Calculated properties

Task: estimate the TASK result for an O vacancy with added H near the Al<sub>2</sub>O<sub>3</sub>/As-terminated GaAs(001) interface (1.8 Å from the upper As-terminated (001) face of GaAs, interface 1, into amorphous Al<sub>2</sub>O<sub>3</sub>) (remark: one site in one model; shallow levels aren't counted).
Answer: stable charge across the gap of GaAs -1 e